First-principles data

We ran PBEsol on the (100) facet of In4GaAs5 in Imm2 (film thickness 8.6 Å) and found that its electron affinity (EA) is 4.0 eV.

We ran r2SCAN on the (11-20) facet of wurtzite SiGe (H-terminated 7.9 Å slab) and found that its electron affinity (EA) is 2.9 eV.

When a two-dimensional crystal of Sn2SeS3 is calculated with PBE, the electron affinity (EA) is 5.3 eV.

When the (010) surface of K4NaCl5 in Immm (12.3 Å film) is calculated with PBEsol, the electron affinity (EA) is 1.3 eV.

When the (010) facet of K2AgTaS4 in Fddd (film thickness 10.1 Å) is calculated with LAK, the electron affinity (EA) is 3.2 eV.

When the (010) facet of Cd3ZnS2Se2 in Cm (film thickness 4.2 Å) is calculated with PBE, the electron affinity (EA) is 3.8 eV.

When the (001) facet of rock-salt MgS (film thickness 7.8 Å) is calculated with LDA, the electron affinity (EA) is 3.4 eV.

We ran r²SCAN+rVV10 on a two-dimensional crystal of r-BN in R3m (4-layer slab) (remark: doubtful) and found that its electron affinity (EA) is 1.1 eV. In the lab, BN (cubic, F-43m) shows an electron affinity of -0.3 eV.

When a sheet of InGaSe2 in Cm (2 layers) is calculated with LDA (remark: doubtful), the electron affinity (EA) is 4.2 eV.

When the (100) surface of SiGeO4 in P21 (13.2 Å film) is calculated with HSE06, the electron affinity (EA) is 5.1 eV.

We ran r2SCAN on the (110) facet of rock-salt NaCl (film thickness 10.0 Å) and found that its electron affinity (EA) is 1.5 eV. In the lab, NaCl (rock salt, Fm-3m) shows an electron affinity of 0.5 eV (single crystal, from lowering of Na work function at Na colloids in NaCl, photoconductivity versus photoemission threshold).

When the (110) facet of rock-salt MgO (film thickness 16.5 Å) is calculated with PBE, the electron affinity (EA) is 2.5 eV. Measurements on MgO (Fm-3m) find an electron affinity of 1 eV.

We ran PBE+D3(BJ) on a (11-20) thin film of LiGaS2 (thickness ≈ 8 Å, indices referred to the ordered cell) and found that its electron affinity (EA) is 3.9 eV.

We ran PBE on the (100) facet of TlBiSSe in C2/m (film thickness 7.5 Å) and found that its electron affinity (EA) is 3.5 eV.

When the (100) facet of In3GaTe4 in I-42m (film thickness 16.4 Å) is calculated with r2SCAN, the electron affinity (EA) is 4.5 eV.

We ran HSE06@PBE on a two-dimensional crystal of WSeTe in P6_3mc (1L) (remark: doubtful) and found that its electron affinity (EA) is 2.9 eV.